First-principles data

HSE06 on r2SCAN geometries predicts that an O atom (bonded to 1 In, 2 Ga and 1 Zn; to 1 In and 2 Ga without the defect; 2.83 Å from the defect) at interstitial H (charge -1; as H on metal; nearest metals Ga at 1.6 Å, In at 2.9 Å, Zn at 2.9 Å, In at 3.1 Å and Zn at 3.1 Å) in a-InGaZnO4 at a low density of 4.75 g/cm³ (remark: such values missed their lab check; a learned potential made the glass; the structure isn't a minimum in HSE06; usually not the lowest form at this charge; includes a lasting rearrangement of the glass) has a ¹⁷O C_Q of 3.61 MHz. PBE0-D3(BJ)//ωB97X-D3(BJ) predicts that the gas-phase dissociative electron attachment e⁻ + GeMe(OMe)3 → GeMe(OMe)2 + OCH3⁻ (remark: not checked against measurements) has a thermodynamic threshold energy at 0 K of 2.34 eV. PBEsol at r2SCAN's lattice gives the (H_i + H_i) complex in zinc blende Si0.5Ge0.5 (an ordered alloy, charge 0, C2v symmetry, local vibrational mode: the 3rd highest of 4, mainly a rattling of the whole H2 molecule) an ω_harm (64-site cell, 1 k-point) of 697 cm⁻¹. LDA predicts that 4L-MoSe2 in the AbA/BaB/AbA/BaB stacking configuration (sites lettered from the bottom, anions in capitals) (remark: not checked against measurements) has a valence band edge referenced to the upper vacuum level of -5.208 eV and a CBM energy referenced to the top-surface vacuum level of -4.371 eV. r²SCAN predicts that LiIrGa2 (No. 225) (remark: not checked against measurements) has a Ga p-orbital share of the PDOS at EF of 50 % and a PDOS_Ga-d(EF)/ΣPDOS(EF) of 1 %. rev-vdW-DF2//r2SCAN+rVV10 gives an inhibitor layer of CF3COOH (bound by CF3COOH → C2O2F3* + ½ H2) on clean Cu(111) surface (1.48 nm² cell) (remark: r2SCAN+rVV10 missed its lab check on layers' densities and losses) a stepwise reaction energy per added molecule for a coverage increase from 4 to 4.7 molecules/nm² of -0.62 eV, a stepwise reaction energy per added molecule for a coverage increase from 4.7 to 5.4 molecules/nm² of -0.36 eV, a stepwise reaction energy per added molecule for a coverage increase from 5.4 to 6.1 molecules/nm² of -0.55 eV and a stepwise reaction energy per added molecule for a coverage increase from 6.1 to 6.7 molecules/nm² of 2.74 eV. PBEsol gives the aluminum adatom on the L1_2-type Al3Zr(111) face terminated by both aluminum and zirconium (ideal cut) (remark: not checked against measurements) an effective formation energy E_f,eff at T = 300 °C, referenced to the stoichiometric bulk of 0.99 eV. r²SCAN predicts that the Σ77 (645)[11-2] symmetric tilt grain boundary in diamond-cubic Si (remark: not checked against measurements; may depend on the cell's size) has a Griffith work of fracture to the crystal's plain, relaxed surfaces of 2.45 J m⁻².